First-principles data

Q: What does HSEsol give for ordered Na<sub>0.5</sub>Li<sub>0.5</sub>Se (space group P3m1) (remark: doubtful: it includes the strain energy of another functional's geometry)?
A: The energy relative to the P63/mmc ordering is -9.328 meV per atom.